Compound & Symmetry & System & Method & Remark & Result \\
\hline
zinc-blende InP & F-43m & Na on In's site, charge -1, spin 1/2, about C3v symmetry, nucleus: P with 4 In at 2.56 Å, 3.86 Å from the atom with the most spin, mean of 3 alike & r²SCAN on HSE06 geometries & - & net spin on the atom (in its Voronoi cell) 0.051 electrons \\
rutile (TiO$_{2}$) & - & Pd$_{\mathrm{Ti}}$ defect, charge +2, spin 1, about Cs symmetry, nucleus: Ti with 6 O at 1.82 to 2.18 Å, 2.18 Å from the atom with the most spin, mean of 2 alike & HSE06 & a lower, rearranged state exists & net spin on the atom (in its Voronoi cell) -0.017 electrons; net s spin on the atom (in its PAW sphere) -0.001 electrons; net p spin on the atom (in its PAW sphere) -0.002 electrons; net d spin on the atom (in its PAW sphere) -0.015 electrons \\
gallium nitride (GaN) & - & Fe$_{\mathrm{Ga}}$-Sc$_{\mathrm{Ga}}$, charge 0, spin 5/2, about C1 symmetry, nucleus: Fe with 4 N at 1.94 to 1.97 Å, part of the defect and with the most spin & DD-PBE0 on HSE06 geometries & - & net spin on the atom (in its Voronoi cell) 4.050 electrons \\
hexagonal La2O3 & P-3m1 & Sc on La's site, charge -1, spin 1/2, about Cs symmetry, nucleus: La with 7 O at 2.36 to 2.84 Å, 5.34 Å from the atom with the most spin & DD-PBE0 on HSE06 geometries & the cell is far too small for this state & net spin on the atom (in its Voronoi cell) 0.061 electrons \\
hafnium oxide (HfO$_{2}$) & Pca2$_{1}$, orthorhombic & Sc$_{\mathrm{Hf}}$ defect, charge +1, spin 1, about C1 symmetry, nucleus: Hf with 7 O at 2.09 to 2.22 Å, 2.14 Å from the atom with the most spin & PBEsol on HSE06 geometries & a lower, rearranged state exists; the electron may be partly the host's own & net spin on the atom (in its Voronoi cell) -0.011 electrons \\
4H-SiC & - & Al$_{\mathrm{Si}}$-Al$_{\mathrm{Si}}$, 4H polytype, charge 0, spin 1, on the quasi-cubic site of Si and the quasi-cubic site of Si, about Cs symmetry, nucleus: Si with 4 C at 1.83 to 1.90 Å, 1.83 Å from the atom with the most spin & PBEsol on HSE06 geometries & the ground state is unsure; probably depends on the cell's size & net spin on the atom (in its Voronoi cell) 0.006 electrons \\
C & Fd$\bar{3}$m, cubic & Mg$_{\mathrm{C}}$-v$_{\mathrm{C}}$, charge -1, spin 3/2, about C2h symmetry, nucleus: C with 4 C at 1.50 to 1.55 Å, 1.5 Å from the atom with the most spin, mean of 4 alike & r²SCAN on HSE06 geometries & the ground state is unsure & net spin on the atom (in its Voronoi cell) 0.003 electrons \\
Ge & - & H$_{\mathrm{i}}$ defect, at the measured lattice, charge 0, spin 1/2, about D3d symmetry, nucleus: Ge with 4 Ge at 2.45 Å, 9.24 Å from the atom with the most spin, mean of 6 alike & DD-PBE0 on HSE06 geometries & this charge is never the stable one; probably depends on the cell's size & net spin on the atom (in its Voronoi cell) 0.003 electrons \\